Simulation summary

crystal  symmetry  theory  real part of the dielectric function at 633 nm  imaginary part of the dielectric function at 633 nm
CoNi  R-3m  r2SCAN meta-GGA  -11  22